Computed values

- peroxo defect of charge +2 arising from hole self-trapping in noncrystalline Ga-Zn oxide (Ga:Zn molar ratio 1:5), on atoms within a few Å of an O site at the VBM, initial O–Zn bond lengths 1.89, 1.90 and 1.92 Å: HSE06 (relaxed in HSE06) (remark: a learned potential made the glass; not checked against measurements, and a related check on crystals missed; one site in one model) defect correlation energy U_eff -0.10 eV
- O-site N in amorphous In-Ga mixed oxide ([In]:[Ga] = 2:1), on a host O site, original nearest neighbours Ga (1.92 Å), Ga (1.93 Å), In (2.12 Å) and In (2.17 Å): HISS (remark: a learned potential made the glass; not checked against measurements, and a related check on crystals missed; a single hole may be bound too weakly; one site in one model) defect correlation energy U_eff -0.75 eV
- oxygen interstitial (O_i) in low-density amorphous InGaZnO4, density 4.75 g/cc, where the defect of charge 0 is a peroxide species, first O coordinated to Ga at 1.89 Å and In at 2.15 Å, second to Zn at 2.05 Å and In at 2.22 Å: HSE06 (remark: a learned potential made the glass; not checked against measurements, and a related check on crystals missed; a single hole may be bound too weakly; one site in one model; includes a lasting rearrangement of the glass; a lower form of another sort isn't counted) defect correlation energy U_eff -1.04 eV
- self-trapped holes (a peroxide at charge +2) in amorphous In-Zn oxide (In:Zn = 5:1), on atoms within a few Å of an O site at the top of the valence band, originally bonded to Zn at 1.90 Å, In at 2.09 Å, In at 2.22 Å: r2SCAN (remark: a learned potential made the glass; not checked against measurements, and a related check on crystals missed; a single hole may be bound too weakly; one site in one model) defect correlation energy U_eff -0.41 eV
- O interstitial in amorphous In-Ga-Zn-O (In:Ga:Zn = 1:1:4), site relaxing to a peroxide at q = 0, d(O–Zn) = 2.00 Å and d(O–In) = 2.23 Å on the first O, d(O–Zn) = 1.97, 1.98 Å on the second: r2SCAN (remark: a learned potential made the glass; not checked against measurements, and a related check on crystals missed; a single hole may be bound too weakly; one site in one model; includes a lasting rearrangement of the glass; a lower form of another sort isn't counted) defect correlation energy U_eff -0.26 eV
- substitutional silicon (Si_Hf) near the interface in an amorphous HfO2-on-InGaZnO4 stack, both layers amorphous, z = 2.5 Å into a-HfO2 (z = 0 at interface 2), bonding neighbors: 6 O: HISS (remark: one site in one model; includes a wider rearrangement of the stack; the same calculation in HSE06 missed its lab check) spacing of the (q/q−1) and (q+1/q) charge transition levels, U_eff = ε(q/q−1) − ε(q+1/q), at q = +1 -1.30 eV
- O vacancy near the Al2O3/4H-SiC(0001) interface, interface 2 between 4H-SiC (C face, (000-1)) and amorphous Al2O3, 4.3 Å into the Al2O3, 3 Al nearest neighbours: r2SCAN (remark: one site in one model; not converged with the cell's size; a lower structure may be missing; the same calculation in HSE06 missed its lab check) spacing of the (q/q−1) and (q+1/q) charge transition levels, U_eff = ε(q/q−1) − ε(q+1/q), at q = +1 0.11 eV
- O interstitial in amorphous In-Ga-Zn-O (In:Ga:Zn = 2:1:1), where at net charge 0 the defect is a peroxide dumbbell, its two O ends bound to In at 2.25/2.27/2.28 Å and 2.15/2.59 Å respectively: HSE06 (remark: a learned potential made the glass; not checked against measurements, and a related check on crystals missed; a single hole may be bound too weakly; one site in one model; a lower form of another sort isn't counted) defect correlation energy U_eff -0.49 eV
- O at an interstitial site in amorphous Ga-Zn oxide (Ga:Zn = 2:1 at. ratio), site where it relaxes to a peroxide ion in the 0 charge state, with one O coordinated to Ga at 2.04 and 2.21 Å and the other to Zn at 1.94 Å and Ga at 2.03 Å: HSE06 (relaxed in HSE06) (remark: a learned potential made the glass; not checked against measurements, and a related check on crystals missed; one site in one model) defect correlation energy U_eff -0.49 eV
- near-interface arsenic vacancy at the Al2O3/In0.5Ga0.5As(001) interface with cation termination, In0.5Ga0.5As side of interface 2 between the lower cation-terminated In0.5Ga0.5As(001) surface and Al2O3, depth 7.9 Å, site bonded to 2 Ga and 2 In: r2SCAN (remark: one site in one model; the defect moves or rebonds away from this site; includes a wider rearrangement of the stack; not converged with the cell's size; the same calculation in HSE06 missed its lab check) spacing of the (q/q−1) and (q+1/q) charge transition levels, U_eff = ε(q/q−1) − ε(q+1/q), at q = -2 -0.09 eV
- H atom in an interstitial position near the boundary between nitrided SiO2 and 4H-SiC polar faces, depth 1.1 Å in a-SiO2 from interface 1, Si-face 4H-SiC(0001)/nitrided SiO2, binds to 1 C in charge state +2 and to 1 Si in charge state -1: HISS (remark: one site in one model; the same calculation in HSE06 missed its lab check) spacing of the (q/q−1) and (q+1/q) charge transition levels, U_eff = ε(q/q−1) − ε(q+1/q), at q = 0 0.55 eV
- interstitial O in amorphous In-Ga-Zn oxide (In:Ga:Zn = 1:1:2), at a site where it rests at charge 0 as a peroxide ion, with O bonded to Zn at 1.98 Å, In at 2.30 Å, In at 2.33 Å, and O bonded to Zn at 2.05 Å, Zn at 2.30 Å: HISS (remark: a learned potential made the glass; not checked against measurements, and a related check on crystals missed; a single hole may be bound too weakly; one site in one model) defect correlation energy U_eff -1.03 eV